Computed values

At the PBEsol level, Hg4SeS (R-3m) shows a calculated density of 11.01 g/cm3, a ⟨dNN⟩ of 2.774 Å, a lattice parameter along the a axis of 3.933 Å, a c-axis length of 61.69 Å and a mean first-shell distance at the Hg site of 2.867 Å.